Calculated properties

1. V4FeGe3 (space group #140), (100) slab, t_film = 9.4 Å: BEEF-vdW (remark: doubtful) net magnetic moment 0.4 μB/atom